Calculated properties

Ge4Te3S in Pmn21, (210) surface / r²SCAN / surface energy 0.18 J/m2
NbSb7F40 in P-1, #2, (1-10)-oriented surface / r2SCAN+rVV10 / surface energy 0.15 J/m2
Al2Ta in Pnma, #62, (013)-oriented surface / r²SCAN / surface energy 1.61 J/m2
AgAsO3 in R-3, (11-23) surface / r²SCAN / surface energy 0.53 J/m2
A-site-ordered perovskite ThMn4Cu3O12, (310)-oriented surface / r²SCAN / surface energy 1.42 J/m2
Nb3Ta2B6 in Cmmm, #65, (111)-oriented surface / r²SCAN / surface energy 3.03 J/m2
Ga2Se3 in R-3m, #166, (11-23)-oriented surface / r2SCAN+D4 (remark: perhaps lowered by a distortion) / surface energy 0.20 J/m2
Ag8Y in I4/mmm, #139, (110)-oriented surface / r²SCAN / surface energy 0.94 J/m2
GaNi2Sc in P6_3/mmc, #194, (10-13)-oriented surface, spin polarisation off / r²SCAN / surface energy 1.62 J/m2
In2Mg6Sr in P4/mmm, #123, (103)-oriented surface / r²SCAN / surface energy 0.74 J/m2
In3ZnAu12 in Pmm2, #25, (041)-oriented surface / r²SCAN / surface energy 0.65 J/m2
MoCu2Br6 in R-3, #148, (01-15)-oriented surface / r2SCAN+rVV10 / surface energy 0.16 J/m2
Zr8O3N2 in C2/m, #12, (110)-oriented surface / r²SCAN / surface energy 1.85 J/m2
Al3Ag2Ca in P6/mmm, #191, (30-31)-oriented surface / r²SCAN / surface energy 1.10 J/m2
Ga5Ca in P6/mmm, #191, (10-10)-oriented surface / DFT-LDA / surface energy 0.64 J/m2
Zr5K4O12 in P-3m1, #164, (11-22)-oriented surface / r²SCAN / surface energy 1.01 J/m2